DFT results

Formula & Space group & System & Theory & Magnetic moment [μB per atom] \\
\hline
CdNiCl4 & C2/m & - & r2SCAN+rVV10 & 0.33 \\
CdMn2O4 & Fddd & - & PBE+U & 0.00 \\
K2ZnCrF7 (potassium zinc chromium fluoride) & Imma & - & r2SCAN & 0.27 \\
Ir-Co-Al compound IrCoAl2 & P4/mmm & +2% uniaxial deformation along [110] & PBEsol & 0.05 \\